crystal & symmetry & case & method & remark & result \\
\hline
Ti$_2$AlN & Cmcm & with -0.5% equibiaxial strain parallel to (10$\bar{1}$0) in the ordered crystal's frame & DFT-PBEsol & - & density of electronic states g(E) within roughly 0.4 eV on either side of the Fermi level 0.440 states/eV per atom \\
ScTaC$_2$ & R$\bar{3}$m & Ti on the Ta site, site fraction 1/7 & DFT-PBE & - & density of electronic states g(E) within roughly 0.4 eV on either side of the Fermi level 0.180 states/eV per atom \\
L12 Au$_3$Ag & Pm$\bar{3}$m & neutral antisite Au on the Ag sublattice, 32-atom supercell & DFT (r2SCAN) & - & density of electronic states g(E) within roughly 0.4 eV on either side of the Fermi level 0.272 states/eV per atom \\
TaWMoN$_3$ & P3m1 & Bi on the Ta site, site fraction 1/4 & DFT (r2SCAN) & doubtful: the cell isn't fully relaxed & density of electronic states g(E) within roughly 0.4 eV on either side of the Fermi level 0.447 states/eV per atom \\
TiSb$_2$ & I4/mcm & Mg on the Ti site, site fraction 1/8 & DFT (r2SCAN) & - & density of electronic states g(E) within roughly 0.4 eV on either side of the Fermi level 0.433 states/eV per atom \\
WVS₃Se & P3m1 & neutral selenium-site vacancy, 24-atom cell & DFT (r2SCAN) & - & density of electronic states g(E) within roughly 0.4 eV on either side of the Fermi level 0.258 states/eV per atom; degree of spin polarisation around E$_F$ -37.95 %; total spin magnetic moment of the cell 3.627 μ_B; maximum atom-resolved spin moment 0.857 μ_B \\
WNb$_2$CN$_2$ & P3m1, trigonal & Se replacing C, 1 out of 4 & DFT (LDA) & - & density of electronic states g(E) within roughly 0.4 eV on either side of the Fermi level 0.197 states/eV per atom \\
CoAg2Cu & Cm & neutral Cu vacancy (next to 5 Ag, 2 Co and 5 Cu), 24-atom cell & DFT-PBEsol & - & density of electronic states g(E) within roughly 0.4 eV on either side of the Fermi level 0.953 states/eV per atom; degree of spin polarisation around E$_F$ -67.11 %; total spin magnetic moment of the cell 10.2 μ_B; maximum atom-resolved spin moment 1.742 μ_B \\
CdFeO2 & R-3m & neutral Cd vacancy, 28-atom cell & DFT-PBE & - & density of electronic states g(E) within roughly 0.4 eV on either side of the Fermi level 0.469 states/eV per atom; degree of spin polarisation around E$_F$ -92.61 %; total spin magnetic moment of the cell 30.24 μ_B; maximum atom-resolved spin moment 3.760 μ_B \\
Mg$_2$HgZnO$_4$ & P4/mmm & - & DFT (r2SCAN) & - & density of electronic states g(E) within roughly 0.4 eV on either side of the Fermi level 0.072 states/eV per atom \\
ilmenite (TiFeO$_3$) & - & Mn on the Ti site, 25% Mn doping & DFT (r2SCAN) & - & density of electronic states g(E) within roughly 0.4 eV on either side of the Fermi level 0.300 states/eV per atom; degree of spin polarisation around E$_F$ -82.25 %; total spin magnetic moment of the cell 19 μ_B; maximum atom-resolved spin moment 3.768 μ_B \\
φ-AgIn$_2$ & - & Cd on the In site, 6.25% Cd doping & DFT-PBEsol & - & density of electronic states g(E) within roughly 0.4 eV on either side of the Fermi level 0.364 states/eV per atom \\
Cu3Se2 & P-421m & P substituting for Se, 25% P & revPBE & doubtful: the average over energy may be far from the value at the Fermi level itself, and can even change the other way & density of electronic states g(E) within roughly 0.4 eV on either side of the Fermi level 0.526 states/eV per atom \\
WCrB$_8$ & C2/m & C on the B site (site 2 of 4), 12.5% C doping & DFT-PBE & - & density of electronic states g(E) within roughly 0.4 eV on either side of the Fermi level 0.198 states/eV per atom \\
Ti$_9$WGe$_6$ & Amm2 & Sb on the Ge site (site 2 of 4), site fraction 1/12 & DFT-PBE & - & density of electronic states g(E) within roughly 0.4 eV on either side of the Fermi level 0.834 states/eV per atom \\
BaLaAuSi3 & Amm2 & Bi substituting for Si (site 1 of 6), 1 in 12 & DFT-PBE & - & density of electronic states g(E) within roughly 0.4 eV on either side of the Fermi level 0.487 states/eV per atom \\
TaC & I4/mmm & neutral O interstitial defect, biaxially strained by -1.6% in the (001) plane, cell of 32 atoms & DFT-PBEsol & - & density of electronic states g(E) within roughly 0.4 eV on either side of the Fermi level 0.292 states/eV per atom \\
TaWS$_4$ & P$\bar{6}$m2 & Sb on the W site, site fraction 1/4 & DFT-PBE & - & density of electronic states g(E) within roughly 0.4 eV on either side of the Fermi level 0.439 states/eV per atom \\
CaN$_2$ & I4/mmm & O on the N site, site fraction 1/16 & DFT (r2SCAN) & - & density of electronic states g(E) within roughly 0.4 eV on either side of the Fermi level 0.454 states/eV per atom \\
Mg6AuAg & P4/mmm & - & DFT (r2SCAN) & - & density of electronic states g(E) within roughly 0.4 eV on either side of the Fermi level 0.314 states/eV per atom \\
TaNbC & P3m1 & Hf on the Nb site, 16.7% Hf doping & DFT-PBE & - & density of electronic states g(E) within roughly 0.4 eV on either side of the Fermi level 0.419 states/eV per atom \\
HfTa$_2$Si$_6$ & C222 & - & WC & - & density of electronic states g(E) within roughly 0.4 eV on either side of the Fermi level 0.235 states/eV per atom \\
HfTi3N4 & Cmmm & Bi substituting for Ti (site 1 of 2), 1 in 12 & PW91 & - & density of electronic states g(E) within roughly 0.4 eV on either side of the Fermi level 0.428 states/eV per atom \\
PtAu & P4/mmm & - & AM05 & - & density of electronic states g(E) within roughly 0.4 eV on either side of the Fermi level 0.833 states/eV per atom \\
RuRh$_2$ & P$\bar{3}$m1 & - & DFT-PBE & - & density of electronic states g(E) within roughly 0.4 eV on either side of the Fermi level 1.101 states/eV per atom \\
TiHfCN & R3m & neutral O interstitial, 28-atom cell & MS2 & - & density of electronic states g(E) within roughly 0.4 eV on either side of the Fermi level 0.232 states/eV per atom \\
β1-NiZn & - & - & DFT (r2SCAN) & - & density of electronic states g(E) within roughly 0.4 eV on either side of the Fermi level 0.335 states/eV per atom \\
ZrSSe & P6$_3$mc & neutral Zr interstitial, 24-atom supercell & rev-vdW-DF2 & doubtful & density of electronic states g(E) within roughly 0.4 eV on either side of the Fermi level 0.491 states/eV per atom \\
Ge$_4$SiC & P3m1 & neutral C-site vacancy, 24-atom supercell & GFN1-xTB (tight binding) & - & density of electronic states g(E) within roughly 0.4 eV on either side of the Fermi level 0.308 states/eV per atom \\
Sr$_2$Pd$_2$In & C2/c & Pb on the In site, 12.5% Pb doping & DFT-PBE & - & density of electronic states g(E) within roughly 0.4 eV on either side of the Fermi level 0.473 states/eV per atom \\
RuCuAl2 & P4/mmm & Cd substituting for Al, 1 in 16 & DFT (r2SCAN) & - & density of electronic states g(E) within roughly 0.4 eV on either side of the Fermi level 0.362 states/eV per atom \\
WNb$_3$S$_7$Se & P3m1 & neutral antisite W on the Nb sublattice (site 3 of 3), 36-atom supercell & PBE+D3(BJ) & doubtful & density of electronic states g(E) within roughly 0.4 eV on either side of the Fermi level 0.494 states/eV per atom \\